Calculated properties

formula  case  method  remark  result
the aqueous reaction HOCl + SiH(GeH3)3 → HCl + Si(OH)(GeH3)3  undissociated molecules at 1 mol/L in pure water, no explicit solvent  PBE0-D3(BJ)/SMD//B3LYP-D4  checked against only a few measurements  Gibbs energy of reaction at 25 °C -306.7 kJ/mol
aqueous reaction H2O2 + H4O4Si2 (SMILES O[Si]1(O)O[SiH2]O1) → Si(OH)2(OOH)(OSiH2OH)  pure water as a continuum only, non-dissociated solutes at 1 mol/L  LC-ωPBE-D3(BJ)/SMD//B3LYP-D4  checked against only a few measurements  Gibbs energy of reaction at 25 °C -50.7 kJ/mol
solution-phase reaction Si(OH)2(CH3)(OSiH3) + H2O2 → Si(OH)2(OCH3)(OSiH3) + H2O (solvent: water)  pure water as a continuum only, non-dissociated solutes at 1 mol/L  ωB97M-V/SMD//B3LYP-D4  checked against only a few measurements  Gibbs energy of reaction at 25 °C -326.9 kJ/mol; electronic energy of reaction -343.6 kJ/mol
reaction between H2O and Sc(OH)2(NHScCl2(H2O))(H2O) in water yielding Sc(OH)2(NH2)(H2O) and ScCl2(OH)(H2O)  pure water as a continuum only, non-dissociated solutes at 1 mol/L  r2SCAN-D4/SMD//B3LYP-D4  checked against only a few measurements  Gibbs energy of reaction at 25 °C -46.1 kJ/mol
reaction between HF and Ga(OH)2(OGaCl2(H2O))(H2O) in water yielding GaFCl2(H2O) and Ga(OH)3(H2O)  pure water as a continuum only, non-dissociated solutes at 1 mol/L  DLPNO-CCSD(T)/CBS//B3LYP-D4 plus ωB97M-V/SMD solvation  checked against only a few measurements; the continuum hydrates HF too weakly  Gibbs energy of reaction at 25 °C 5.3 kJ/mol
solution-phase reaction S(O)2(OH)(OOH) + Si(OH)(GeH3)3 → H2SO4 + Si(OH)(GeH3)2(OGeH3) (solvent: water)  pure water as a continuum only, non-dissociated solutes at 1 mol/L  ωB97M-V/C-PCM//B3LYP-D4  checked against only a few measurements  Gibbs energy of reaction at 25 °C -465.0 kJ/mol
aq. reaction forming ZrF2Cl(OH) plus Zr(OH)4 from HCl plus Zr(OH)3(OZrF2(OH))  pure water as a continuum only, non-dissociated solutes at 1 mol/L  ωB97M-V/C-PCM//B3LYP-D4  checked against only a few measurements  Gibbs energy of reaction at 25 °C -22.7 kJ/mol